hexagonal SrAu6Ga4 (P-6m2, no. 187) by r2SCAN → incompressibility 102 GPa